Calculations on CaIn₂S₃O (space group Cm, #8) with r2SCAN+D3(BJ)-ATM yield an average high-frequency dielectric constant of 5.253 and a mean long-wavelength refractive index of 2.292. With PBEsol, we obtain for K₂AlGaS₄ (space group C2, #5) an average high-frequency dielectric constant of 3.785 and a mean long-wavelength refractive index of 1.946. With PBEsol, we obtain for BeTlAlSe4 (space group I-4) (remark: doubtful) an average high-frequency dielectric constant of 8.950 and a mean long-wavelength refractive index of 2.992. With PBEsol, we obtain for Na₂TeSOF₄ (space group Cm, #8) an average high-frequency dielectric constant of 2.660 and a mean long-wavelength refractive index of 1.631.